Simulation summary

Task: estimate the WC result for B2 NiTi (under 8 GPa pressure).
Answer: D(E) averaged from about 0.2 eV below to about 0.2 eV above EF 1.307 states/eV per atom and mean magnitude of the group velocity on the Fermi surface 3.602 10⁵ m/s

Q: What does vdW-DF3-opt2 give for PdAu5Ag4 (Cmmm)?
A: The D(E) averaged from about 0.2 eV below to about 0.2 eV above EF is 0.267 states/eV per atom.

Q: What does r2SCAN-L give for BaCa2Cd (Cmcm)?
A: The D(E) averaged from about 0.2 eV below to about 0.2 eV above EF is 1.199 states/eV per atom.

In experiments on Fe0.6Ni0.4 (alloy, Fm-3m), the ordered moment is 2.44 μB (polycrystal, for Fe, 298 K, disordered, neutron scattering).
Q: What does SCAN+rVV10 give for Fe3Ni2 (P4/mmm)?
A: The D(E) averaged from about 0.2 eV below to about 0.2 eV above EF is 0.578 states/eV per atom, the spin polarisation near the Fermi level is -54.71 % and the max. atomic spin moment ms is 2.834 μ_B.